crystal & space group & case & functional & remark & result \\
\hline
AsB₆P₅ & Cm & S incorporated on the P sublattice (site 2 of 5), 1/10 substitution & GGA-PBEsol & - & substitutional energy 1.5 eV \\
CaCu₂GeS₄ & I4̄2m & - & PBEsol+D3(BJ) & doubtful: it includes the strain energy of another functional's geometry & formation energy from the elements -0.8 eV per atom \\
NbSiV(001) surface & Pnma & 3.9 Å thick & GGA-PBEsol & - & E_surf 3.0 J m⁻² \\
Ag₂MgSe₄Si & I4̄2m & - & HSE & - & lattice parameter along the a axis 5.765 Å; c-axis length 12.17 Å \\
ordered W₀.₅Mo₀.₅Ge₂(110) surface & P4/mmm & 11.7 Å thick & HSEsol & - & density of states within about 0.2 eV of the Fermi energy 0.440 states/eV per atom \\
CrRh3 & P-6m2 & (11-20) surface, 8.0 Å film & r²SCAN & - & E_surf 2.8 J m⁻² \\
AgCuLiTaTe₄ & P222 & - & MS1 & - & formation energy from the elements -0.4 eV per atom \\
Ca₂O₆PbSn & P2₁/c & - & HSE & - & smallest interatomic separation 2.060 Å \\
Zr4IrGa & I422 & - & r²SCAN & - & lattice parameter along the a axis 6.666 Å; c-axis length 5.414 Å; mass density 8.652 g/cm3; mean nearest-neighbour distance 2.800 Å; smallest interatomic separation 2.707 Å \\
Pt3In2 & P63/mmc & Sn substituting for In (site 1 of 3), 1 in 16 & r2SCAN+rVV10 & - & substitutional energy 0.2 eV \\
Heusler Co₂GaTi & - & - & MS-B86bl & - & density of states within about 0.4 eV of the Fermi energy 0.375 states/eV per atom; spin polarisation of the electronic states near the Fermi level 82.87 %; maximum local spin moment 0.716 Bohr magnetons \\
Al₃CuNi & P3m1 & neutral Cu antisite on the Ni site, supercell of 30 atoms & SCAN+rVV10 & - & density of states within about 0.4 eV of the Fermi energy 0.205 states/eV per atom \\
Bi2Te3-type In2Te3 & R-3m & I substituting for Te (6-fold site), 1 in 21 & rVV10 & - & density of states within about 0.4 eV of the Fermi energy 0.354 states/eV per atom \\
ordered Ta₀.₅Nb₁.₅C(100) surface & Pmn2₁ & 9.2 Å thick & GGA-PBEsol & - & workfunction 3.5 eV \\
delafossite LaCuO2 & R-3m & Bi substituting for Cu, 1 in 8 & HSE & - & theoretical largest gap near EF 1.128 eV; theoretical HOMO-LUMO gap 0.927 eV; total spin moment per cell 2 Bohr magnetons \\
AlSbSe₄ & C2/m & neutral vacant Sb site, 36-atom supercell, referenced to the pure elements & SevenNet-0 (machine-learned potential) & doubtful: it includes the strain energy of another functional's geometry & ΔEf 2.0 eV \\